Calculated properties

r2SCAN+rVV10 gives a lone rhodium adatom on the bare (-111) facet of monoclinic-phase HfO2 (no chemical reaction with the support) (remark: this method missed its lab check; rests on an intact structure that is metastable against reacting with the surface) an energy released on adsorbing a free atom from vacuum (positive if exothermic) of 2.69 eV. rev-vdW-DF2 gives a lone Rh atom adsorbed on F-covered Si(100)-2×1 (two F per dimer, one on each Si atom) (surface reaction allowed) (remark: the same calculation in r2SCAN+rVV10 missed its lab check; an atom lies within the surface; it reacts with the surface, and a lower structure may well be missing) an energy released on adsorbing a free atom from vacuum (positive if exothermic) of 5.23 eV.